* ZnIn2SnP4 [I-42m]: an optimally tuned hybrid (PBE-based, with a spin-orbit correction) computed direct–fundamental bandgap difference (optimally tuned hybrid functional) 0.00 eV
* S2O5F2 [P-421c]: an optimally tuned hybrid (PBE-based) computed direct–fundamental bandgap difference (optimally tuned hybrid functional) 0.00 eV, tuned amount of Fock exchange in the short range 45.4 %, spread of the Wannier function used for tuning 2.54 Å²